Computed values

Al2GeSe3Br2 (P-3m1), element: Se
functional: r2SCAN, with a core hole
mean Se 3d5/2 binding energy with a core hole: 55.47 eV
range of the Se 3d5/2 binding energies over the sites: 2.39 eV

Ca₂Ga₂O₂Se₃ (P3̄m1)
functional: r2SCAN, with a core hole
mean Se 3d5/2 binding energy with a core hole: 54.44 eV
range of the Se 3d5/2 binding energies over the sites: 2.92 eV

In₂HSe₃I (Cm), element: Se
functional: r2SCAN, with a core hole
mean Se 3d5/2 binding energy with a core hole: 53.77 eV
range of the Se 3d5/2 binding energies over the sites: 2.07 eV